First-principles data

With r2SCAN, we obtain for K5AgO2Se (P4/mmm, #123) (uniaxial [001] strain of -2%) a strain energy per atom of 2.107 meV per atom and a σ (uniaxial, tension positive) of -1.252 GPa. With PET-OMat-S (machine-learned potential), we obtain for ZrCoNiZn (F222, #22) ((110)-plane biaxial strain: -1.5%) (remark: doubtful: it relaxed to a cell whose proportions differ from the given one's by over 8%) a strain energy per atom of 1.041 meV per atom and a mean in-plane stress σ_∥ (positive = tensile) of -0.641 GPa. With r2SCAN, we obtain for Lu3ScSb4 (Pm-3m, #221) (uniaxial [111] strain of -3%) (remark: doubtful) a strain energy per atom of 4.115 meV per atom. With PET-OMat-S (machine-learned potential), we obtain for Rb2HgF6 (Fm-3m, #225) (uniaxial [001] strain of -1.6%) a strain energy per atom of 0.220 meV per atom and a σ (uniaxial, tension positive) of -0.218 GPa. Calculations on Sb2Te3 (R-3c) (-2% uniaxial strain along [1-100]) with r2SCAN yield a strain energy per atom of -16.50 meV per atom and a σ (uniaxial, tension positive) of 0.241 GPa. With PBEsol, we obtain for Pd2Pb (P63/mmc) (+2% biaxial strain in the (0001) plane) a strain energy per atom of 11.84 meV per atom and a mean in-plane stress σ_∥ (positive = tensile) of 5.157 GPa. Calculations on MgZnCo4S8 (F-43m) (-1% biaxial strain in the (111) plane) with CHGNet 0.3.0 (machine-learned potential) yield a strain energy per atom of 1.295 meV per atom and a mean in-plane stress σ_∥ (positive = tensile) of -1.143 GPa. With MEAM (force field), we obtain for D022 VPt3 ((100)-plane biaxial strain: +0.75%) a strain energy per atom of 1.670 meV per atom and a mean in-plane stress σ_∥ (positive = tensile) of 2.408 GPa. With r2SCAN, we obtain for anti-K2NiF4-type K4OBr2 (+3% [110] uniaxial strain, lateral dimensions fixed) a strain energy per atom of 2.228 meV per atom and a σ (uniaxial, tension positive) of 0.832 GPa. With SevenNet-l3i5 (machine-learned potential), we obtain for tetragonal LaVO4 (I41/amd) (+2% uniaxial strain along [100], other dimensions held) a strain energy per atom of 2.991 meV per atom and a σ (uniaxial, tension positive) of 2.924 GPa. Calculations on HfZr2PdNi3Sb4 (Pm, #6) ((001)-plane biaxial strain: -1.6%) with PET-OMat-S (machine-learned potential) yield a strain energy per atom of 4.758 meV per atom and a mean in-plane stress σ_∥ (positive = tensile) of -2.496 GPa. Calculations on Mg2GeO4 (I-42d, #122) ((001) biaxial strain, ε_∥ = +3%, ε_⊥ = 0) with PET-MAD-S 1.6 (machine-learned potential) yield a strain energy per atom of 15.13 meV per atom and a mean in-plane stress σ_∥ (positive = tensile) of 6.435 GPa. With MACE-MPA-0+D3(BJ) (machine-learned potential), we obtain for ε-InSe (+3.6% [11-20] uniaxial strain, lateral dimensions fixed) a strain energy per atom of 7.446 meV per atom and a σ (uniaxial, tension positive) of 2.105 GPa. With LDA, we obtain for TiSeS4 (P2/m, #10) ((100)-plane biaxial strain: -2.4%) (remark: doubtful: it relaxed to a cell whose proportions differ from the given one's by over 8%) a strain energy per atom of 12.00 meV per atom and a mean in-plane stress σ_∥ (positive = tensile) of -4.414 GPa. With EAM (force field), we obtain for TaMoCo4Al2 (P4/mmm, #123) ((001) biaxial strain, ε_∥ = +1.5%, ε_⊥ = 0) a strain energy per atom of 4.806 meV per atom and a mean in-plane stress σ_∥ (positive = tensile) of 3.580 GPa. Calculations on CuAgGeS3 (Cm) (-2.25% biaxial strain in the (001) plane) with PBEsol yield a strain energy per atom of 5.573 meV per atom and a mean in-plane stress σ_∥ (positive = tensile) of -1.964 GPa.